{"formula": "Si(110)-H surface", "case": "reaction Si2H6(g) + H* → SiH3* + SiH4(g) (exchange with a surface group; the molecule's Si atom gives one of its own H atoms to the leaving group, and takes the surface's) at a surface Si atom, 1.25 nm² cell", "xc": "transition-state theory on rev-vdW-DF2//r2SCAN+rVV10", "remark": "not checked against measurements", "log10 of the rate of crossing the barrier in s⁻¹ (from the gas at 1 Torr, per free site, 400 °C)": -8.4, "log10 of the rate of crossing the barrier in s⁻¹ (from the gas at 1 Torr, per free site, 600 °C)": -5.7, "log10 of the rate of crossing the barrier in s⁻¹ (from the gas at 1 Torr, per free site, 800 °C)": -3.9, "log10 of the rate of crossing the barrier in s⁻¹ (from the gas at 1 Torr, per free site, 1000 °C)": -2.7, "log10 of the rate constant of crossing the barrier in s⁻¹ (from the adsorbed state, 400 °C)": -0.3}
{"formula": "SiO₂(101) surface (α-cristobalite) bearing 4.9 OH/nm² as single silanols", "case": "reaction O-H* + SiMe3Cl → O-SiMe3* + HCl (first ligand exchange), 1.63 nm² cell", "xc": "transition-state theory on ωB97M-V//r2SCAN+rVV10 with a CCSD(T) cluster correction", "remark": "r2SCAN+rVV10 missed its lab check on barriers", "log10 of the rate of crossing the barrier in s⁻¹ (from the gas at 1 Torr, per free site, 100 °C)": -8.2, "log10 of the rate of crossing the barrier in s⁻¹ (from the gas at 1 Torr, per free site, 200 °C)": -6.5, "log10 of the rate of crossing the barrier in s⁻¹ (from the gas at 1 Torr, per free site, 300 °C)": -5.3, "log10 of the rate of crossing the barrier in s⁻¹ (from the gas at 1 Torr, per free site, 400 °C)": -4.4, "log10 of the rate constant of crossing the barrier in s⁻¹ (from the adsorbed state, 100 °C)": -3.6, "log10 of the rate constant of crossing the barrier in s⁻¹ (from the adsorbed state, 200 °C)": -0.4}
{"formula": "β-Si3N4(0001) with 6.0 NH2 and 6.0 NH per nm²", "case": "etch step (*N)2(*NH)SiF + MeOH(g) → (*N)2SiF(OCH3)···*NH2 (MeOH adding across the Si-N back bond (to *NH)), 1.50 nm² cell", "xc": "transition-state theory on r2SCAN+rVV10", "remark": "this method missed its lab check on barriers", "log10 of the rate of crossing the barrier in s⁻¹ (from the gas at 1 Torr, per free site, 25 °C)": -21.4, "log10 of the rate of crossing the barrier in s⁻¹ (from the gas at 1 Torr, per free site, 250 °C)": -11.8, "log10 of the rate of crossing the barrier in s⁻¹ (from the gas at 1 Torr, per free site, 600 °C)": -6.5, "log10 of the rate constant of crossing the barrier in s⁻¹ (from the adsorbed state, 25 °C)": -18.2, "log10 of the rate constant of crossing the barrier in s⁻¹ (from the adsorbed state, 250 °C)": -5.4, "log10 of the rate constant of crossing the barrier in s⁻¹ (from the adsorbed state, 600 °C)": 1.4}
{"formula": "clean Si(001)-2×1 terminated by a monolayer of Ge", "case": "reaction SiH4(g) → SiH3* + H* (dissociative adsorption) at the two atoms of one dimer (bare Ge and bare Ge), 2.36 nm² cell", "xc": "transition-state theory on RPBE//r2SCAN+rVV10", "remark": "r2SCAN+rVV10 missed its lab check on barriers", "log10 of the rate of crossing the barrier in s⁻¹ (from the gas at 1 Torr, per free site, 400 °C)": -2.7, "log10 of the rate of crossing the barrier in s⁻¹ (from the gas at 1 Torr, per free site, 600 °C)": -1.3, "log10 of the rate of crossing the barrier in s⁻¹ (from the gas at 1 Torr, per free site, 800 °C)": -0.3, "log10 of the rate of crossing the barrier in s⁻¹ (from the gas at 1 Torr, per free site, 1000 °C)": 0.3}
{"formula": "clean Ge(001)-2×1", "case": "reaction AsH3(g) → AsH2* + H* (dissociative adsorption) at neighbouring atoms of two dimers in one row (bare Ge and bare Ge), 2.56 nm² cell", "xc": "transition-state theory on r2SCAN+rVV10", "remark": "this method missed its lab check on barriers", "log10 of the rate of crossing the barrier in s⁻¹ (from the gas at 1 Torr, per free site, 500 °C)": 4.6, "log10 of the rate constant of crossing the barrier in s⁻¹ (from the adsorbed state, 300 °C)": 9.3, "log10 of the rate constant of crossing the barrier in s⁻¹ (from the adsorbed state, 400 °C)": 9.8, "log10 of the rate constant of crossing the barrier in s⁻¹ (from the adsorbed state, 500 °C)": 10.1}
{"formula": "clean (11-20)-oriented AlN surface", "case": "reaction SiH4(g) → SiH3* + H* (dissociative adsorption; SiH3 goes to the N atom and H to the Al atom) at two bonded surface atoms (bare Al and bare N), 1.07 nm² cell", "xc": "transition-state theory on HSE06-D3(BJ)//r2SCAN+rVV10", "remark": "r2SCAN+rVV10 missed its lab check on barriers", "log10 of the rate of crossing the barrier in s⁻¹ (from the gas at 1 Torr, per free site, 1600 °C)": 4.5, "log10 of the rate constant of crossing the barrier in s⁻¹ (from the adsorbed state, 1100 °C)": 12.5, "log10 of the rate constant of crossing the barrier in s⁻¹ (from the adsorbed state, 1350 °C)": 12.5, "log10 of the rate constant of crossing the barrier in s⁻¹ (from the adsorbed state, 1600 °C)": 12.5}
{"formula": "fluorinated monoclinic HfO2(-111), with 18.3 F per nm²", "case": "ligand transfer F* + Hhfac → hfac* + HF, which hands hfac to a top Hf atom (originally bonded to 5 F and 3 O), 1.31 nm² cell", "xc": "transition-state theory on ωB97M-V//r2SCAN+rVV10", "remark": "r2SCAN+rVV10 missed its lab check on barriers; the barrier may be largely the molecule's release from another site; the starting site has a lower form; the surface is metastable, as it has a lower form", "log10 of the rate of crossing the barrier in s⁻¹ (from the gas at 1 Torr, per free site, 150 °C)": -5.3, "log10 of the rate of crossing the barrier in s⁻¹ (from the gas at 1 Torr, per free site, 250 °C)": -4.5, "log10 of the rate of crossing the barrier in s⁻¹ (from the gas at 1 Torr, per free site, 350 °C)": -3.9, "log10 of the rate constant of crossing the barrier in s⁻¹ (from the adsorbed state, 150 °C)": -0.9, "log10 of the rate constant of crossing the barrier in s⁻¹ (from the adsorbed state, 250 °C)": 1.7, "log10 of the rate constant of crossing the barrier in s⁻¹ (from the adsorbed state, 350 °C)": 3.4}
{"formula": "bare Si₀.₇₅Ge₀.₂₅(001)-2×1 surface, epitaxially strained to silicon (−1.0%)", "case": "reaction GeH4(g) → GeH3* + H* (dissociative adsorption; GeH3 goes to the Ge atom and H to the Si atom) at the two atoms of one dimer (bare Si and bare Ge), 2.36 nm² cell", "xc": "transition-state theory on RPBE//r2SCAN+rVV10", "remark": "r2SCAN+rVV10 missed its lab check on barriers; one random arrangement of the alloy; other bonds change too", "log10 of the rate of crossing the barrier in s⁻¹ (from the gas at 1 Torr, per free site, 400 °C)": -0.3, "log10 of the rate of crossing the barrier in s⁻¹ (from the gas at 1 Torr, per free site, 600 °C)": 0.6, "log10 of the rate of crossing the barrier in s⁻¹ (from the gas at 1 Torr, per free site, 800 °C)": 1.2, "log10 of the rate of crossing the barrier in s⁻¹ (from the gas at 1 Torr, per free site, 1000 °C)": 1.6}